Computed values

KIrS2 (R3m) (+1.5% uniaxial strain along [0001]) was studied in MS0, where its strain-induced change in total energy equals 1.180 meV atom⁻¹ and its stress along the uniaxial loading direction (positive for tension) equals 1.348 GPa.
Within SevenNet-0+D3(BJ) (machine-learned potential), InAl3Ga3P4Sb3 (Cm, #8) (-1.5% equibiaxial strain in (001)) is found to have a strain-induced change in total energy of 2.914 meV atom⁻¹ and a mean biaxial stress (tension positive) of -1.301 GPa.
Within PET-MAD-S 1.6 (machine-learned potential), niobium iron antimonide (F-43m, #216) (-2% equibiaxial strain in (001)) is found to have a strain-induced change in total energy of 16.25 meV atom⁻¹ and a mean biaxial stress (tension positive) of -7.696 GPa.
Within MACE-MPA-0 (machine-learned potential), RbKLi2Se2 (P4mm, #99) (+1.5% equibiaxial strain in (110)) is found to have a strain-induced change in total energy of 1.652 meV atom⁻¹ and a mean biaxial stress (tension positive) of 0.660 GPa.
In2SnS (I-42d, #122) (+1.5% biaxial strain in (001), no Poisson relaxation) was studied in r2SCAN, where its strain-induced change in total energy equals 3.959 meV atom⁻¹ and its mean biaxial stress (tension positive) equals 1.313 GPa.
Zn3PI3 (Pm) (-3.6% uniaxial strain along [100]) was studied in r2SCAN, where its strain-induced change in total energy equals 7.937 meV atom⁻¹ and its stress along the uniaxial loading direction (positive for tension) equals -2.374 GPa.
zinc-blende gallium(III) nitride (-0.8% equibiaxial strain in (001)) was studied in WC, where its strain-induced change in total energy equals 1.369 meV atom⁻¹ and its mean biaxial stress (tension positive) equals -2.044 GPa.
Within MACE-MPA-0 (machine-learned potential), SiSn (Imm2) (-4.5% uniaxial strain along [001]) is found to have a strain-induced change in total energy of 7.368 meV atom⁻¹ and a stress along the uniaxial loading direction (positive for tension) of -1.721 GPa.